Calculated properties

Calculations on P substituting for Te in a sheet of PtTe2 (12.5% P) with DFT (r2SCAN) yield a net spin magnetization integrated over the cell of 1 Bohr magnetons and a maximum site-projected spin moment of 0.194 Bohr magnetons.